{"formula": "Ba5NiO2", "sg": "No. 139", "xc": "r2SCAN meta-GGA", "volume [Å³ per atom]": 43.0}